Computed values

SevenNet-l3i5 (machine-learned potential) run on Ca2SeF2 [P-3m1] (remark: without LO-TO splitting) finished: top zone-centre optical mode = 296 cm^-1
DFT-PBEsol run on TiCo7 [P-6m2] (remark: doubtful) finished: density of states N(E) averaged over approximately EF ± 0.2 eV = 1.095 states/eV per atom, degree of spin polarisation around EF = -53.59 %, GH = 95.70 GPa, modulus of elasticity (Hill average) = 252.0 GPa, stiffness matrix element C11 = 357.1 GPa, stiffness matrix element C12 = 196.2 GPa